DFT results

With RPBE at r2SCAN's lattice, we obtain for C on N's site in β-Si3N4 (P63/m) (charge 0, C3h symmetry) a mean separation of the defect's carbon atom from 3 neighbouring silicon atoms of 1.805 Å.
Calculations on gaseous MoCl(CO)4 (name: tetracarbonylchloromolybdenum) with ωB97X-D3(BJ) yield a vibrational zero-point energy of 0.917 eV.